First-principles data

HSE06 gives monoclinic CdZn2Se3 (101) [Cc] (outermost layer Se, subsurface CdZn2Se, from the bulk band edges) a valence band maximum below the vacuum level of 6.2 eV. r²SCAN with HSE06 band edges gives Zr-site P (PZr) in orthorhombic HZO [Cmmm] a charge-state transition level (1+/1-) referenced to the VBM of 3.25 eV and a charge-state transition level (1+/1-) under the CBM of 2.04 eV. r2SCAN gives the (100) surface of Sc4O4S3 [Amm2] (ending in half a plane of ScOS over ScO) a specific surface energy of 1.0 J m⁻². r²SCAN with HSE06 band edges predicts that P on As's site in Be2Si2As3P [C2] (site 4c at 0.25 0.26 0.77, in the growth that favours it most) has a formation energy at the VBM for charge state 0 of 0.03 eV. HSE06 predicts that triclinic Sm(NH2SO3)3·H2O (100) [P-1] (outermost layer half a plane of O, subsurface O, from the bulk band edges) (remark: 4f levels left out) has a valence band maximum below the vacuum level of 8.8 eV. HSE06 predicts that the vacancy-Mg pair (VGa–MgGa) in gallium nitride (remark: the host may rearrange around Mg_Ga–v_Ga(0); Mg_Ga–v_Ga can rearrange into a lower defect) has a total magnetic moment in charge state 0 of 0 μB. DD-RSH-CAM gives interstitial N (N_{i}) in orthorhombic zirconium(IV) nitride [Pnma] (remark: further charges may be stable) a charge-state transition level (3+/1+) referenced to the VBM of 0.53 eV, a charge-state transition level (3+/1+) under the CBM of 1.43 eV, a charge-state transition level (1+/1-) referenced to the VBM of 1.11 eV, a charge-state transition level (1+/1-) under the CBM of 0.86 eV, a charge-state transition level (1-/3-) referenced to the VBM of 1.91 eV and a charge-state transition level (1-/3-) under the CBM of 0.06 eV. r²SCAN with HSE06 band edges gives a vacancy on the P sublattice (VP) in monoclinic iridium diphosphide [P2_1/c] (site multiplicity 4, Wyckoff letter e, coordinates 0.34 0.62 0.13) (remark: further charges may be stable) a zero-phonon line for hole capture in charge state 0 of 0.66 eV, an E_rel (h⁺ capture at q = 0) of 0.09 eV, an emission maximum assuming radiative hole capture by a center of charge 0 of 0.57 eV and an emission linewidth at 300 K for hole capture by the 0 charge state of 0.16 eV.